Q: What does r2SCAN give for As4Fe4Nb4Ta (I4/m, tetragonal)?
A: The energy of formation is -0.42 eV per atom.

Task: estimate the r2SCAN+U result for CaO6P2Ti (P2_1, monoclinic) (remark: the magnetic order is undecided).
Answer: largest atomic moment 0.70 μB, magnetisation 0.04 T and lead of parallel spins over the best other order -3 meV per magnetic atom

Task: estimate the r2SCAN result for P2Sr3 (I4_1/amd, tetragonal) (non-spin-polarized).
Answer: volume 36.2 Å³ per atom

Q: What does r2SCAN+DMFT at 600 K with a fixed double counting, paramagnetic give for CuFeNi2 (P4/mmm, tetragonal) (double counting: fixed, bands: r2scan, kelvin: 600)?
A: The paramagnet's gap by DMFT is 0.0 eV, the paramagnet's largest lasting local moment along one axis by DMFT is 2.53 μB and the largest instantaneous local moment along one axis by DMFT is 2.74 μB.

Task: estimate the r2SCAN result for Co6Ir (P-3m1, trigonal).
Answer: volume 11.4 Å³ per atom

Task: estimate the r2SCAN result for ordered In0.5Al0.5N (Pna2_1, orthorhombic).
Answer: net moment 0.00 μB per atom

Q: What does r2SCAN give for the (001) surface of TiNbAs2 (P21/m)?
A: The work function is 4.65 eV.

Q: What does r2SCAN give for Al3Co7Ga3Mn (R3, rhombohedral)?
A: The largest atomic moment is 3.41 μB, the magnetisation is 0.00 T, the size of the spin polarisation at Fermi level is 0.00 % and the lead of parallel spins over the best other order is -6 meV per magnetic atom.

Q: What does r2SCAN+U give for Au5O4V (I-4, tetragonal)?
A: The net moment is 0.00 μB per atom.

Q: What does r2SCAN+U+rVV10 give for BiNi2O6Ti (P2_12_12_1, orthorhombic)?
A: The density is 7.13 g/cm³ and the energy above competing phases is 59 meV/atom.

Task: estimate the r2SCAN result for GaMgN3Zr (R3m, rhombohedral).
Answer: net moment 0.00 μB per atom

Q: What does r2SCAN+rVV10 give for Bi2FeTe5 (I4/mmm)?
A: The volume is 30.9 Å³ per atom.

Task: estimate the r2SCAN result for the (105) surface of Co3NiPt5 (I4mm).
Answer: surface energy 1.99 J/m²

Q: What does revTPSS give for CuGaNiSc (F-43m, cubic)?
A: The shear modulus is 44 GPa and the Young's modulus is 120 GPa.

Task: estimate the r2SCAN result for Co3Ga2Sc3Sn (P-62m, hexagonal).
Answer: volume 16.7 Å³ per atom

Task: estimate the r2SCAN+rVV10 result for SeTa (P-3m1, trigonal).
Answer: energy of formation -0.50 eV per atom

Task: estimate the r2SCAN result for Au2O6RuSc (P-1, triclinic).
Answer: largest atomic moment 1.38 μB, magnetisation 0.01 T, size of the spin polarisation at Fermi level 24 % and lead of parallel spins over the best other order -35 meV per magnetic atom

Q: What does r2SCAN give for Mo2Mn3Ge (P63/mmc)?
A: The shear modulus is 103 GPa and the Young's modulus is 257 GPa.

Task: estimate the r2SCAN+U result for Ge2MgO5 (P-1, triclinic) (non-spin-polarized).
Answer: density 5.11 g/cm³

Q: What does r2SCAN+rVV10 give for BiCGaO5 (Pnma, orthorhombic)?
A: The volume is 13.0 Å³ per atom.

Q: What does r2SCAN give for BSc2 (P4_2/mnm, tetragonal)?
A: The volume is 19.6 Å³ per atom.

Task: estimate the r2SCAN+rVV10 result for NbSe3Si (R-3, rhombohedral).
Answer: net moment 0.00 μB per atom

Task: estimate the r2SCAN result for Mn3TcTh2 (R-3m, rhombohedral).
Answer: largest atomic moment 3.56 μB, magnetisation 0.34 T, size of the spin polarisation at Fermi level 2 % and lead of parallel spins over the best other order -98 meV per magnetic atom

Q: What does r2SCAN+rVV10 give for BaP (P-62m, hexagonal)?
A: The energy of formation is -1.24 eV per atom.

Q: What does r2SCAN+rVV10 give for O5Sn3 (P2_1/c, monoclinic)?
A: The volume is 13.7 Å³ per atom.

Task: estimate the r2SCAN result for MgBe6C2N2 (R3m).
Answer: volume 7.5 Å³ per atom

Task: estimate the r2SCAN+U result for La2Cu2O5 (Pbam).
Answer: bulk modulus 146 GPa

Q: What does r2SCAN+U give for Ga2Ni2O5 (P222_1, orthorhombic)?
A: The density is 6.26 g/cm³ and the energy above competing phases is 21 meV/atom.

Q: What does r2SCAN give for BaHf5Sn3 (P-6m2, hexagonal)?
A: The energy of formation is -0.24 eV per atom.

Task: estimate the r2SCAN result for Se3Ta2 (P2_1/m, monoclinic).
Answer: bulk modulus 71 GPa

Task: estimate the r2SCAN result for FeSeTe (Pmn2_1, orthorhombic).
Answer: bulk modulus 53 GPa

Task: estimate the r2SCAN+rVV10 result for Br6PoRu (P1, triclinic).
Answer: density 5.06 g/cm³, energy above competing phases 76 meV/atom and cohesive energy 2.63 eV/atom